At the r2SCAN+rVV10 level, the reaction [C12H28NSi]* + HfCp(NMe2)3 → NMe2* + [C12H28NSi]Hf(C5H5)(NMe2)2* (HfCp(NMe2)3 = (cyclopentadienyl)tris(dimethylamido)hafnium) at a full inhibitor layer of (dimethylamino)dimethyl(octyl)silane (bound by SiMe2(nOct)(NMe2) → SiC12H28N* + ½ H2; 1.3 per nm²) on clean (111) surface of copper (A = 1.48 nm² per cell) shows a Bader net atomic charge of the reacting Cu at the saddle point of 0.17 e and a Bader net atomic charge of the reacting Hf at the saddle point of 2.36 e.